When the La4CoSnBi(110) surface in Cmcm (top layer a half layer of Co, then Sn) is calculated with r²SCAN, the WF is 3.4 eV. When a silicon-for-vanadium substitution in columbite-type ZnV2O6 is calculated with r2SCAN with HSE06 band edges (remark: further charges may be stable), the unpaired electron count at charge 0 is 1 and the unpaired electron count at charge -1 is 0.00. We ran r2SCAN with HSE06 band edges on a promethium-for-cadmium substitution in BeCdGe2P4 in I-4 and found that its full width at half maximum of the emission band at 300 K for hole capture at charge -1 is 0.31 eV. We ran r2SCAN with HSE06 band edges on interstitial F in Mg2(BO3)F in Pnma (in the growth that favours it most) (remark: further charges may be stable) and found that its defect formation enthalpy with the Fermi energy at midgap is 2.06 eV. We ran r2SCAN+U on the CoSnF6(0001) surface in R-3 (top layer a half layer of Co, then 3 F) and found that its Δz of surface Co (positive away from the slab center) is -2.29 Å. We ran r²SCAN on the Cu3VTe3Se(10-11) surface in R3m (top layer a half layer of Cu, then Te, from the bulk band edges) and found that its valence band maximum below the vacuum level is 4.3 eV. We ran r2SCAN+rVV10 on the CdGa2SnAs4(110) surface in I-42m (top layer a half layer of Ga2As2, then CdSnAs2) and found that its specific surface energy is 1.1 J/m2. We ran r²SCAN on a neutral zirconium-site vacancy in Zr5AlPb2 in I4/mcm (site 4b at 0 0.5 0.25, Zr-rich) and found that its unrelaxed E_form is 1.95 eV and its change in total magnetic moment is 4 Bohr magnetons. We ran r2SCAN+rVV10 on the Ag2ZnSnTe3S(110) surface in Cm (top layer a half layer of Te, then Zn and, on the other side, top layer a half layer of Te, then Ag) and found that its average surface energy is 0.51 J/m2 and its mean tensile surface stress averaged over in-plane directions is 0.5 N/m. When a lithium–sodium defect pair (Li_Zn–Na_Zn) in wurtzite ZnO is calculated with HSE (remark: Li_Zn probably holds its hole too weakly here; a level of Na_Zn may be missing), the pairing energy (isolated defects minus complex) for Fermi level in the middle of the gap is -0.53 eV and the pairing energy (isolated defects minus complex) for Fermi level at the conduction band minimum is -0.53 eV. We ran r2SCAN with HSE06 band edges on an yttrium antisite on the copper site in YCuTeS in P21/c (remark: further charges may be stable) and found that its E(2+/1+) - E_VBM is 1.10 eV, its E_CBM - E(2+/1+) is 0.04 eV, its E(1+/0) - E_VBM is 1.12 eV and its E_CBM - E(1+/0) is 0.01 eV. We ran PBE0 on Hf on Al's site next to Si on Al's site in wurtzite AlN in P63mc and found that its E(2+/1+) - E_VBM is 4.71 eV, its E(1+/0) - E_VBM is 5.03 eV and its E(0/1−) - E_VBM is 5.30 eV. When the C6H12Cl2GeSe2(010) surface in Cmc21 (top layer H, then GeCSe2, from the bulk band edges) is calculated with HSE, the valence band maximum below the vacuum level is 4.9 eV. We ran HSE on a gallium antisite on the zinc site in ZnGaON in Pca21 and found that its E(1+/0) - E_VBM is 2.65 eV and its E_CBM - E(1+/0) is 0.03 eV. When carbon interstitial migration in GaP (zinc-blende, doubly positive) is calculated with r²SCAN, the energy barrier for migration in three dimensions is 1.21 eV. When an aluminum–scandium defect pair (Al_Mg–Sc_Mg) in MgO in Fm-3m is calculated with r²SCAN, the pairing energy (isolated defects minus complex) for Al_Mg^{•} + Sc_Mg^{•} → (Al_Mg-Sc_Mg)^{••} is -0.46 eV and the pairing energy (isolated defects minus complex) for Al_Mg^{•} + Sc_Mg^{×} → (Al_Mg-Sc_Mg)^{•} is 0.08 eV.